An inhibitor layer of hexafluoroacetylacetone (enol) (bound by Hhfac + OH* → C5HO2F6* + H2O) on a-HfO₂ (6.7 OH/nm²) (1.19 nm² periodic slab model) was studied in r2SCAN+rVV10 (remark: this method missed its lab check on layers' densities and losses; one patch of a glass that a learned potential made), where its θ_sat, until sites run out or further molecules gain over 0.8 eV less than the first equals 2.5 molecules per nm². WCl5 adsorbed on a full inhibitor layer of acetic acid (bound by AcOH → C2H3O2* + ½ H2; 5.6 per nm²), less one molecule per cell, on clean TiN(100) (1.78 nm² periodic slab model) was studied in optB88-vdW//r2SCAN+rVV10 (remark: not checked against measurements), where its molecular adsorption energy, E(surface + molecule) − E(surface) − E(molecule) equals -2.57 eV.